Computed values

Compound, Space group, Functional, Result
In2Al5As7, I-4m2, DFT (PBEsol), a 4.099 Å; lattice constant c 40.52 Å; D_calc 4.337 g/cm3; average nearest-neighbor distance 2.489 Å; shortest bond length from As to its first coordination sphere 2.464 Å; largest As–ligand distance in the first coordination shell 2.607 Å
ZrNbSi2, #47, PET-OMAD-S (machine-learned potential), volume per atom 16.5 Å^3/atom
Mn3WP2As2, Pm, PET-OMat-S (machine-learned potential), Hill-averaged shear modulus GH 87.66 GPa; Young's modulus (Voigt–Reuss–Hill average) 213.2 GPa
TlGaF4, #119, DFT (PBE), elastic stiffness c13 12.44 GPa; elastic stiffness c33 24.06 GPa; elastic stiffness c44 3.10 GPa; isotropic Poisson ratio (VRH) 0.374; longitudinal wave velocity of the polycrystalline aggregate 2.255 km/s; vt (polycrystal) 1.010 km/s